Simulation summary

Q: What does r²SCAN molecular dynamics give for one impact of a neutral 25 eV Ar atom on uncovered (-111) face of HfO2 in the monoclinic phase (θ = 75°, impact parameters 1.67 Å to Hf at 0.9 Å below the top and 1.94 Å to O at 0.4 Å below the top, T = 0 K, depth z positive into the slab from the highest host atom, z < 0 above it) (remark: the total energy wasn't well conserved; one trajectory, not a mean)?
A: The kinetic energy of the projectile (at 1.2 fs) is 25.02 eV, the kinetic energy of the projectile (at 7.1 fs) is 25.05 eV, the kinetic energy of the projectile (at 13 fs) is 25.06 eV, the kinetic energy of the projectile (at 18.9 fs) is 25.06 eV, the kinetic energy of the projectile (at 24.8 fs) is 25.02 eV and the kinetic energy of the projectile (at 30.7 fs) is 24.98 eV.

Task: estimate the r²SCAN molecular dynamics result for one impact of a neutral 35 eV Ar atom on (100) surface of silicon, initially bare with p(2×2) buckled dimers, after addition of 10.2 chlorine atoms per square nanometer (θ = 0°, impact point 0.1 Å from the uppermost Si atom, impact parameter 1.85 Å to an Cl at +1.0 Å and 0.10 Å to an Si at 0 Å relative to the top, Ts = 0 K, depth positive below the highest host atom, negative above) (remark: one trajectory, not a mean).
Answer: kinetic energy of the projectile (at 1 fs) 35.02 eV, kinetic energy of the projectile (at 6 fs) 34.90 eV, kinetic energy of the projectile (at 11 fs) 33.97 eV, kinetic energy of the projectile (at 16.2 fs) 30.00 eV, kinetic energy of the projectile (at 22 fs) 19.05 eV and kinetic energy of the projectile (at 26.4 fs) 5.51 eV

Task: estimate the r²SCAN molecular dynamics result for one impact of a neutral 25 eV Ar atom on α-cristobalite SiO2(101) with 4.9 single silanols per nm² (incident along the normal, on a line that passes 0.60 Å from H 0.1 Å above the top and 1.31 Å from O 0.3 Å below the top, slab at 0 K, depths below the host's highest atom, negative above it) (remark: the total energy wasn't well conserved; one trajectory, not a mean).
Answer: kinetic energy of the projectile (at 1.2 fs) 25.02 eV, kinetic energy of the projectile (at 7.1 fs) 24.94 eV, kinetic energy of the projectile (at 13 fs) 24.02 eV, kinetic energy of the projectile (at 19 fs) 19.97 eV, kinetic energy of the projectile (at 22 fs) 17.27 eV and kinetic energy of the projectile (at 26 fs) 14.76 eV

Q: What does r²SCAN molecular dynamics give for one impact of a neutral 25 eV Ne atom on Cl:Si0.5Ge0.5(100)-2×1 with one terminal Cl on each of the two atoms of every dimer (θ = 0°, impact point 0.1 Å from the uppermost Si atom, impact parameter 0.64 Å to an Cl at +1.9 Å and 0.10 Å to an Si at 0 Å relative to the top, Ts = 0 K, depth positive below the highest host atom, negative above) (remark: one trajectory, not a mean)?
A: The kinetic energy of the projectile (at 0.8 fs) is 24.99 eV, the kinetic energy of the projectile (at 5 fs) is 24.84 eV, the kinetic energy of the projectile (at 9.3 fs) is 23.14 eV, the kinetic energy of the projectile (at 14 fs) is 13.17 eV, the kinetic energy of the projectile (at 16.5 fs) is 7.41 eV and the kinetic energy of the projectile (at 22.2 fs) is 7.92 eV.